Computed values

| Compound | Symmetry | System | Theory | Result | lab value |
|---|---|---|---|---|---|
| orthorhombic ZnZr2NiIn | Cmmm | cell parameters taken from LiZr2NiIn | DFT-PBE | average nearest-neighbour interatomic distance 2.632 Å; avg. NN distance at the Zn site (9 neighbors) 2.840 Å | - |
| monoclinic Ru5Cu2Al3 | P2/m | - | PET-OMat-S (machine-learned potential) | lowest optical-branch frequency at the BZ center (negative for an imaginary mode) 89.80 1/cm | - |
| tetragonal LiNi2Si3 | I4_1/amd | - | DFT-PBE | unit-cell parameter a 3.564 Å; c-axis lattice parameter 22.05 Å | - |
| wurtzite AlN | P6_3mc | - | HSE06+D3(BJ)-ATM | computed energy gap 5.40 eV | band gap 6.2 eV (2H, direct) |